Calculated properties

Task: estimate the r2SCAN meta-GGA result for the neutral v_Ge defect in tetragonal palladium indium germanide Pd5InGe in P4/mmm (28-atom cell).
Answer: avg. 1NN radial relaxation around the defect (+ outward, − inward) -0.069 Å and largest displacement magnitude among host-lattice atoms 0.070 Å